Calculated properties

Within r²SCAN, La₃Zn₃SiGe₂ (space group R32) is found to have a cell volume per atom of 23.0 Å3/atom.

TiWCoCu (space group Pmmm) (uniaxially strained by +2% along [001]) was studied in HSE06 (remark: without LO-TO splitting), where its highest phonon wavenumber at q = 0 (without LO–TO splitting) equals 342 cm-1.

NbAu₂ (space group Immm) was studied in HSE06 (remark: without LO-TO splitting), where its highest phonon wavenumber at q = 0 (without LO–TO splitting) equals 175 cm-1.

Fr₂MoCuI₆ (space group Fm3̄m) (under 0.5 GPa pressure) was studied in PBEsol (remark: not the ground state; without LO-TO splitting), where its highest phonon wavenumber at q = 0 (without LO–TO splitting) equals 171 cm-1.

CdI2-type HfS₂ ((0001) biaxial strain, ε∥ = +1.5%, ε⊥ = 0) was studied in r2SCAN+D3(BJ), where its ΔE vs. the undeformed cell equals 5.283 meV atom⁻¹ and its average of the two in-plane principal stresses (tension taken as positive) equals 2.612 GPa.

ZnWN₂ (space group P6₃/mmc) ((101̄0) biaxial strain, ε∥ = -2.25%, ε⊥ = 0) was studied in r²SCAN, where its mean nearest-neighbour (NN) spacing equals 2.106 Å, its min. N–1NN distance equals 2.098 Å and its d_max from N to its first coordination shell equals 2.154 Å.

Within BEEF-vdW, CaMgGa₃ (space group I4̄m2) (remark: without LO-TO splitting) is found to have a highest phonon wavenumber at q = 0 (without LO–TO splitting) of 252 cm-1.

Y3Zn2Al (space group P4/mmm) was studied in HSE06, where its E_form equals -0.44 eV per atom.

Within TASK, LiAuCl₂ (space group I4̄2d) (cell parameters taken from LiAgCl₂) is found to have a calculated energy gap of 2.22 eV.

Within HSE06, Zr₃AlC₂N₂ (space group P3m1) is found to have a calculated energy gap of 0.00 eV.

TiNb (space group I4/mmm) was studied in r2SCAN+SOC, where its electronic density of states near the Fermi level (within about 0.2 eV) equals 1.687 states/eV per atom.

Within PBEsol, La₃CoSn (space group Pm3̄m) is found to have an electronic density of states near the Fermi level (within about 0.2 eV) of 0.764 states/eV per atom, a GH of 27.04 GPa, a Hill-averaged Young's modulus of 69.63 GPa, a c11 of 80.83 GPa, a c12 of 41.52 GPa and a c44 of 33.48 GPa.

LaIrGe (space group P4/nmm) was studied in PBEsol, where its lowest zone-center optical phonon frequency (negative if imaginary) equals 97.19 cm-1.

Within OFR2, Ir₂In₂B (space group Immm) is found to have an electronic density of states near the Fermi level (within about 0.2 eV) of 0.311 states/eV per atom.

Within HSE06, Hg₃CdSe₂Te₂ (space group Pmm2) is found to have a calculated energy gap of 0.22 eV.

Within HISS, CsCl₃ (space group R3̄m) is found to have a calculated lowest direct band-gap energy E_dir of 4.896 eV, a GH of 4.94 GPa, a Hill-averaged Young's modulus of 12.76 GPa, a c11 of 17.76 GPa, a c12 of 7.52 GPa and a c13 of 2.07 GPa.

Ca2FeAgO6 (space group R-3) (on the lattice of Sr2FeAgO6) was studied in PBEsol+DMFT, where its largest local d moment surviving at long times in the paramagnet equals 3.145 Bohr magnetons and its maximum equal-time d-shell moment equals 3.381 Bohr magnetons.

Co₂Pt₈ZnCd (space group I4/mmm) was studied in MACE-MPA-0 (machine-learned potential), where its cell volume per atom equals 15.0 Å3/atom.

Within PET-OMat-S (machine-learned potential), Mg₂Zn₂STe₃ (space group Pm) is found to have a bulk modulus of 40 GPa.

CsKZnSiTe4 (space group I222) was studied in PET-OMat-S+D3(BJ) (machine-learned potential), where its GH equals 11.11 GPa, its Hill-averaged Young's modulus equals 28.45 GPa, its highest zone-center phonon frequency of the computed cell equals 353.0 cm-1, its energy relative to the composition-weighted average of Cs₂ZnSiTe₄ and K₂ZnSiTe₄ in their I4̄2m forms equals 11.43 meV atom⁻¹, its νH equals 0.280 and its longitudinal acoustic velocity (polycrystalline average) equals 2.745 km/s.

Within rev-vdW-DF2, CaZr₂Ir₂ (space group I4/mmm) (-3% (001) biaxial strain) is found to have a calculated energy gap of 0.00 eV.

Ru₄Zn₃NiP₄ (space group P4̄3m) was studied in r²SCAN, where its density equals 7.795 g/cc, its mean nearest-neighbour (NN) spacing equals 2.354 Å, its lattice parameter a equals 5.505 Å and its Zn-site bond length averaged over the 4 nearest neighbours equals 2.416 Å.

PtPd₅ (space group P6̄m2) was studied in SCAN, where its electronic density of states near the Fermi level (within about 0.2 eV) equals 2.009 states/eV per atom.

K3Al2GaSb3H3 (space group Cm) was studied in PBEsol, where its GH equals 16.18 GPa, its Hill-averaged Young's modulus equals 40.57 GPa, its highest zone-center phonon frequency of the computed cell equals 1542 cm-1, its energy relative to the composition-weighted average of KAlSbH and KGaSbH in their R3m forms equals 1.463 meV atom⁻¹, its νH equals 0.254 and its longitudinal acoustic velocity (polycrystalline average) equals 3.839 km/s.